Computed values

ScYO<sub>3</sub> (P3m1), (11-20)-oriented surface, 5.3-Å-thick slab; PBE; ionization energy: 4.32 eV
zinc-blende InP (F-43m), (110) surface, 16.9 Å film; PBE; ionization energy: 5.18 eV [experiment: ionisation energy 5.68 eV (single crystal, (110) face, photoelectric threshold)]
1T-SnSe<sub>2</sub> (P-3m1), atomically thin sheet, 1L nanosheet; HSE06@PBE; ionization energy: 6.39 eV
AlN (P-6m2), atomically thin sheet, 1L nanosheet; PBE; ionization energy: 5.32 eV [experiment: AlN (P63mc): ionisation energy 9.5 eV (air-exposed epitaxial film, unchanged after sputter and anneal, synchrotron ARUPS)]
ZnSiO3 (C2/m), (100) surface, 5.9 Å film; LDA; ionization energy: 7.39 eV
Na3LiS4 (P-6m2), (11-20) surface, 10.8 Å film; LDA; ionization energy: 4.22 eV
wurtzite GaSb (P6<sub>3</sub>mc), (10-10)-oriented surface, 15.2-Å-thick slab; PBE; ionization energy: 4.47 eV [experiment: GaSb (F-43m): ionisation energy 4.8 eV (photoemission threshold)]
PtSeTe (P3m1), (11-20)-oriented surface, 3.9-Å-thick slab; optB88-vdW; ionization energy: 4.81 eV
TiHfO<sub>4</sub> (P-42<sub>1</sub>m), (100)-oriented surface, 7.1-Å-thick slab; PBE; ionization energy: 7.56 eV
BaAg2SnS4 (I222), (001) surface, 8.3 Å film; PBE; ionization energy: 5.29 eV
InAuTe<sub>2</sub> (R3m), (11-20)-oriented surface, 6.8-Å-thick slab; PBEsol; ionization energy: 4.75 eV
rutile-type ZrO<sub>2</sub> (P4<sub>2</sub>/mnm), (100)-oriented surface, 12.3-Å-thick slab; PW91; ionization energy: 7.59 eV